r²SCAN predicts that O trapped at a vacancy of Si in nickel monosilicide (space group No. 62) (O coordination: 1 Si + 3 Ni) has an O LVM energy (lowest of 3 modes, fixed host) of 37 meV, a ħω_2 of O in the frozen host (ω_1 ≤ ω_2 ≤ ω_3) of 57 meV and a vibrational quantum hν of O in a rigid host (stiffest of three modes) of 63 meV.
r²SCAN gives O migration by the interstitial mechanism in RuTi (space group Pm-3m) (at the highest saddle for diffusion in three dimensions, O next to 2 Ti and 3 Ru) a ħω of O (softer of two modes perpendicular to the path, fixed host) of 57 meV and a vibrational quantum of O for the higher of two modes orthogonal to the reaction coordinate (rigid host) of 94 meV.
r²SCAN predicts that O migration by the interstitial mechanism in ZrC (space group Fm-3m) (at rest O takes a site of C and pushes that atom out, at the highest saddle for diffusion in three dimensions, O next to 1 C) has a ħω of O (softer of two modes perpendicular to the path, fixed host) of 88 meV and a vibrational quantum of O for the higher of two modes orthogonal to the reaction coordinate (rigid host) of 97 meV.
r²SCAN predicts that O hopping between interstitial positions in vanadium disilicide (space group No. 180) (rate-limiting transition state for 3D diffusion, O with 2 Si and 1 V neighbors) has a ħω of O (softer of two modes perpendicular to the path, fixed host) of 75 meV and a vibrational quantum of O for the higher of two modes orthogonal to the reaction coordinate (rigid host) of 88 meV.